Simulation summary

Q: What does r2SCAN+rVV10 give for Br substituting for Te in Pt2Se3Te [P2/m] (1 in 4)?
A: The density of states within about 0.4 eV of the Fermi energy is 0.319 states/eV per atom.

Task: estimate the GAM result for a neutral Mo vacancy in MoPd6Zn [P4/mmm] (32-atom cell).
Answer: density of states within about 0.4 eV of the Fermi energy 0.799 states/eV per atom

Task: estimate the PBEsol result for La4PdNi [P4/mcc].
Answer: density of states within about 0.4 eV of the Fermi energy 1.167 states/eV per atom

Task: estimate the HISS result for a neutral Mo vacancy in NbW3Mo2 [P4/mmm] (24-atom cell).
Answer: density of states within about 0.4 eV of the Fermi energy 0.426 states/eV per atom